{"compound": "solute S at the Σ11 (113) [1-10] symmetric tilt boundary of a bcc Mo bicrystal", "system": "interstitial impurity, 3.04 impurity atoms per nm²", "method": "DFT (r2SCAN)", "remark": "the solute changed the boundary's structure", "shortest S–Mo interatomic distance [Å]": 2.37, "S solute Bader net charge [e]": -1.27, "normal expansion relative to the clean grain boundary [Å]": 0.32}